Simulation summary

hybrid DFT (HSE06) run on MoGe2 (P6222), (0001) surface, 13.5 Å film (remark: doubtful: it includes the strain energy of another functional's geometry) finished: surface energy = 1.6 J/m2